Simulation summary

[PBEsol] AuLa2Mg4Pd (space group Amm2, No. 38), neutral La-on-Mg antisite defect (next to 1 Au, 5 La, 4 Mg and 2 Pd), 32-atom cell, from the pure elements: defect formation energy = 0.78 eV
[SevenNet-l3i5 (machine-learned potential)] Pt4Pd3 (space group Immm), neutral Pt vacancy (next to 5 Pd and 7 Pt), 35-atom cell, Pd-rich: defect formation energy = 0.80 eV